compound	space group	system	method	remark	result	experiment
L12 VPt3	-	-	TM	-	density of states within about 0.4 eV of the Fermi energy 0.944 states/eV per atom; spin polarisation in the vicinity of the Fermi level 63.56 %; max. atomic spin moment ms 1.433 μB	VPt3 (phase not stated): ordered moment = 1 μB (for V, 1.7 K, atomically ordered)
tetragonal Ir5Co4	#139	neutral interstitial N atom (N_i), 27-site supercell	PBEsol	not the ground state	density of states within about 0.4 eV of the Fermi energy 1.324 states/eV per atom; spin polarisation in the vicinity of the Fermi level 3.38 %; cell spin magnetic moment 12.8 μB; max. atomic spin moment ms 1.304 μB	-
monoclinic ScCr2Te4	#12	-	TM	-	magnetic moment per atom 1.00 μB/atom	-
monoclinic Hg2Ge2PAs3	#5	-	PBEsol+D3(BJ)	-	K0 69 GPa	-